Computed values

With hybrid DFT (HSE06), we obtain for an As dangling bond (backed by one Al, one Ga and one In) with added OH near the interface of Al2O3 on As-terminated In0.5Ga0.5As(001) (in the In$_{0.5}$Ga$_{0.5}$As layer, 0.8 Å from its lower arsenic-terminated (001) boundary with Al$_{2}$O$_{3}$ (interface 2)) (remark: one site in one model; the site was built around H, so may be tight; a lower structure may be missing; the passivant doesn't stay bonded at the defect; the defect moves or rebonds away from this site; not checked against measurements) an energy released on binding a free OH radical (positive if bound), charge -1 throughout of 3.43 eV and a binding energy (positive if bound) relative to a free OH radical (Fermi level at the CBM of In0.5Ga0.5As) of 3.53 eV. With HISS, we obtain for a Si dangling bond (backed by three O) with added OH near the interface of SiO2 on Si(001) (3.1 Å into the amorphous SiO2 from interface 1) (remark: one site in one model; the site was built around H, so may be tight; a lower structure may be missing; not checked against measurements) an energy released on binding a free OH radical (positive if bound), charge 0 throughout of 6.25 eV, a binding energy (positive if bound) relative to a free OH radical (Fermi level at the VBM of Si) of 5.82 eV, a binding energy (positive if bound) relative to a free OH radical (Fermi level at mid-gap of Si) of 6.25 eV and a binding energy (positive if bound) relative to a free OH radical (Fermi level at the CBM of Si) of 6.25 eV. Calculations on a Ge dangling bond (backed by two Ge and one O) with added OH near the interface of HfO2 on Ge(001) (interface 2 (lower Ge(001) face in contact with HfO$_{2}$), 0.3 Å into the Ge) with hybrid DFT (HSE06) (remark: one site in one model; the site was built around H, so may be tight; a lower structure may be missing; the passivant also bonds to other atoms; includes a wider rearrangement of the stack; not checked against measurements) yield an energy released on binding a free OH radical (positive if bound), charge 0 throughout of 3.94 eV, a binding energy (positive if bound) relative to a free OH radical (Fermi level at the VBM of Ge) of 3.94 eV, a binding energy (positive if bound) relative to a free OH radical (Fermi level at mid-gap of Ge) of 3.63 eV and a binding energy (positive if bound) relative to a free OH radical (Fermi level at the CBM of Ge) of 3.30 eV. Calculations on a Si dangling bond (backed by two Si and one O) with added OH near the interface of HfO2 on Si(001) (interface 2 (lower Si(001) face in contact with HfO$_{2}$), 0.6 Å into the Si) with DFT (r2SCAN) (remark: one site in one model; the site was built around H, so may be tight; a lower structure may be missing; not checked against measurements) yield an energy released on binding a free OH radical (positive if bound), charge 0 throughout of 5.33 eV, a binding energy (positive if bound) relative to a free OH radical (Fermi level at the VBM of Si) of 5.33 eV, a binding energy (positive if bound) relative to a free OH radical (Fermi level at mid-gap of Si) of 5.33 eV and a binding energy (positive if bound) relative to a free OH radical (Fermi level at the CBM of Si) of 5.32 eV.